First-principles data

AgMg3Sr4, (110) surface slab, thickness: approx. 11 Å, indexing: ordered cell, substitution: Ba for outermost Sr | HSE06 | work function: 2.6 eV
ordered GaP0.2As0.8 (#44), (100) facet, 4.0 Å thin film | PBEsol+D3(BJ) | electron affinity: 3.5 eV
RbKNaSb (P-3m1) | r2SCAN | lattice constant a: 5.669 Å | lattice constant c: 11.36 Å | density: 2.830 g/cm³ | mean distance to the nearest neighbour: 3.486 Å | shortest distance between two atoms: 3.273 Å
Cd2Mg2SSe3 (Cm) | r2SCAN | mean electron mass: 0.18 electron masses
Ba4N2HBr (#166), neutral V_H center, simulation box of 32 atoms | SCAN+rVV10 (remark: doubtful) | theoretical widest gap near the Fermi level: 0.565 eV
GaCoIrSc (#216), (110) facet, 12.9 Å thin film | BEEF-vdW | work function: 4.4 eV
SnIrSc (#189) | PBEsol | bulk modulus: 121 GPa
L12 Ir3Nb, Re_Nb center, 1 out of 8 | HSE06 | density of states within about 0.4 eV of the Fermi level: 0.325 states/eV per atom
Ca2GeS4 (#70) | LMBJ | mean electron mass: 0.69 electron masses
Tl3Na2Br5 (#12), (100) facet, 12.7 Å thin film | HSE06 | electron affinity: 2.6 eV
KAsS3 (P21), neutral As vacancy, 30-atom cell | BLYP+D3(BJ) | net spin moment of the cell: 1 μB | largest spin moment on one atom: 0.374 μB
NiHf4Ge4 (#12) | PET-OMat-S (machine-learned potential) (remark: without LO-TO splitting) | top optical phonon: 281 cm⁻¹